Simulation summary

Rb4Bi5Te10 in R-3m by DFT-r2SCAN (remark: the magnetic order is undecided) => magnetic moment 0.0 μB per atom
AgCdCr2O8 in C2/m by r²SCAN+U => magnetic moment 0.0 μB per atom
ThNiSi in I41md by r²SCAN+rVV10 => magnetic moment 0.0 μB per atom
Ba2Cu2ThTe5 in C2/m by r²SCAN+rVV10 => magnetic moment 0.0 μB per atom
ordered Hf0.5Zr0.5Sb in P2_1 by DFT-r2SCAN => magnetic moment 0.0 μB per atom
CsCuZnS2 in I-4m2 by r²SCAN+rVV10 => magnetic moment 0.0 μB per atom
hafnium triselenide (HfSe3) in P2_1/m by vdW-DF-cx => magnetic moment 0.0 μB per atom
La3Nb2N6 in I4/mmm by DFT (LDA) => magnetic moment 0.0 μB per atom
CsLi4GaO4 in C2 by DFT-r2SCAN => magnetic moment 0.0 μB per atom
Ba2YTaO6 in I4/m by DFT-PBEsol => magnetic moment 0.0 μB per atom
Hf2Sb2N in P-3m1 by DFT-r2SCAN => magnetic moment 0.0 μB per atom
V7W3Si6 in P-62m by DFT-r2SCAN => magnetic moment 0.0 μB per atom
polonium(IV) oxide (PoO2) in Fm-3m by DFT-r2SCAN => magnetic moment 0.0 μB per atom
ordered Na2Hg0.25Cd0.75Br4 in Pm by r²SCAN+rVV10 => magnetic moment 0.0 μB per atom
BaLuSnS in Cmcm by DFT-r2SCAN => magnetic moment 0.0 μB per atom
PtPo2 in P-3m1 by r²SCAN+rVV10 => magnetic moment 0.0 μB per atom
GdZnGa in P-6m2 by DFT-r2SCAN => magnetic moment 2.5 μB per atom
SrTaN2 in R-3m by DFT-r2SCAN => magnetic moment 0.0 μB per atom
Ag11Sb in R-3m by DFT-r2SCAN => magnetic moment 0.0 μB per atom
LaLuO2Br2 in Pmma by DFT-r2SCAN => magnetic moment 0.0 μB per atom
RbVTeO6 in P3 by r²SCAN+U => magnetic moment 0.0 μB per atom
V2CrB6 in P6/mmm by DFT-r2SCAN (remark: the magnetic order is undecided) => magnetic moment 0.2 μB per atom
Ba2Sb in P6_3/mmc by r²SCAN+rVV10 => magnetic moment 0.0 μB per atom
Pr3ZnPO4 in P-3m1 by DFT-r2SCAN (remark: 4f moments left out) => magnetic moment 0.0 μB per atom
Pd2Pb2Ge in Cm by DFT-r2SCAN => magnetic moment 0.0 μB per atom
Tl4OF2 in I-42m by vdW-DF-cx => magnetic moment 0.0 μB per atom
BaPdH in Cmcm by DFT-r2SCAN => magnetic moment 0.0 μB per atom
ScInF6 in P2/c by r²SCAN+rVV10 => magnetic moment 0.0 μB per atom
Zr2VAs2 in P4/nmm by r²SCAN+rVV10 => magnetic moment 0.0 μB per atom
CuPt6S14 in P-1 by DFT-r2SCAN (remark: the magnetic order is undecided) => magnetic moment 0.0 μB per atom
rock-salt ZnO in Fm-3m by DFT-r2SCAN => magnetic moment 0.0 μB per atom; vs lab value: ZnO (P63mc): saturation moment per atom = 0.0045 μB (298 K, defect-induced magnetism, 480 nm thick film, maximum versus thickness; bulk is diamagnetic, SQUID magnetometry)
Tb2W2Si2C in C2/m by DFT-r2SCAN (remark: 4f moments left out) => magnetic moment 0.0 μB per atom